Computed values

| Crystal | Symmetry | Theory | Volume by a learned potential, on a structure that it relaxed and DFT didn't [Å³ per atom] | Formation energy by a learned potential, on a structure that it relaxed and DFT didn't [eV per atom] | Energy above rivals by a learned potential, on a structure that it relaxed and DFT didn't [meV per atom] |
|---|---|---|---|---|---|
| orthorhombic K2LaF5 | #63 | a learned potential, on a structure that the potential relaxed and DFT didn't | 17.82 | -3.642 | 104 |